Mg2CoWO6 [R3], neutral Li interstitial, 40-site supercell / HSE06 / theoretical widest DOS gap near the Fermi level E_F: 2.868 eV / theoretical E_gap (HOMO-LUMO): 0.208 eV / cell spin magnetic moment: 11 μB / maximum local spin moment: 2.653 μB
GeSH2 [Cm], neutral antisite S on the Ge sublattice, 36-site supercell / HSE06 (remark: doubtful) / theoretical widest DOS gap near the Fermi level E_F: 1.233 eV
TiSiC2 [P3m1] / rSCAN / theoretical widest DOS gap near the Fermi level E_F: 1.307 eV / theoretical E_gap (HOMO-LUMO): 1.307 eV
ScBi2S4Br [C2/m], neutral antisite S on the Bi sublattice, 48-site supercell / OFR2 (remark: doubtful) / theoretical widest DOS gap near the Fermi level E_F: 0.618 eV
TiSnSe4 [P-3m1], Ta-on-Ti substitution, 1 in every 6 substituted / HSE06+D3(BJ) / theoretical widest DOS gap near the Fermi level E_F: 0.201 eV / theoretical E_gap (HOMO-LUMO): 0.000 eV
SrCaMgPAs [Cmc2_1] / HSE06 / theoretical widest DOS gap near the Fermi level E_F: 1.877 eV / theoretical E_gap (HOMO-LUMO): 1.877 eV
La4HfZrO10 [Amm2], neutral O monovacancy (next to 1 Hf), 48-site supercell / HLE17 / theoretical widest DOS gap near the Fermi level E_F: 3.356 eV / theoretical E_gap (HOMO-LUMO): 0.066 eV
K3SeO4F [I4/mcm] / DD-RSH-CAM / theoretical widest DOS gap near the Fermi level E_F: 9.682 eV / theoretical E_gap (HOMO-LUMO): 9.682 eV
RbPt2S3 [R-3m] / DD-RSH-CAM / theoretical widest DOS gap near the Fermi level E_F: 2.434 eV / theoretical E_gap (HOMO-LUMO): 2.434 eV
hexagonal chromium disilicide / PBEsol+U+SOC / theoretical widest DOS gap near the Fermi level E_F: 0.968 eV / theoretical E_gap (HOMO-LUMO): 0.968 eV; vs measured: band gap 0.3 eV (approximate)
cubic indium(III) arsenide [F-43m] / HSE06 / theoretical widest DOS gap near the Fermi level E_F: 0.387 eV / theoretical E_gap (HOMO-LUMO): 0.387 eV; vs measured: band gap 0.35 eV (bulk)
Bi2Sb4Se3Te6 [P3m1], Pb-on-Bi substitution (next to 6 Te), 1 in every 6 substituted / HSE06+D3(BJ) / theoretical widest DOS gap near the Fermi level E_F: 0.330 eV / theoretical E_gap (HOMO-LUMO): 0.000 eV
Gd4Nb4PO15 [P1] / HSE06 (remark: doubtful) / theoretical widest DOS gap near the Fermi level E_F: 1.448 eV
Sr7H12Br2 [P-6], Cl-on-Br substitution (15-fold site), 1 in every 6 substituted / HSE06 / theoretical widest DOS gap near the Fermi level E_F: 4.807 eV / theoretical E_gap (HOMO-LUMO): 4.807 eV
GaAl2As2Sb [Imm2] / HSE06 / theoretical widest DOS gap near the Fermi level E_F: 1.638 eV / theoretical E_gap (HOMO-LUMO): 1.638 eV
LiNbO3-type zinc metatitanate, Mg-on-Ti substitution, with 12.5% magnesium / HSE06 / theoretical widest DOS gap near the Fermi level E_F: 3.853 eV / theoretical E_gap (HOMO-LUMO): 0.200 eV / cell spin magnetic moment: 2 μB / maximum local spin moment: 0.193 μB; vs measured: undoped ZnTiO3 (R-3): band gap 3.06 eV